{"formula": "ordered GaSe0.875S0.125", "sg": "P3m1, no. 156", "case": "ε_biax = -2.4% in the (0001) plane", "xc": "PBE+D3(BJ)", "remark": "doubtful", "E_strained − E_unstrained [meV/atom]": 10.86}
{"formula": "ordered Zr0.5Ti0.5N", "sg": "Cmmm, no. 65", "case": "ε_biax = +1% in the (010) plane", "xc": "PET-MAD-S 1.6 (machine-learned potential)", "cell volume per atom [Å^3/atom]": 11}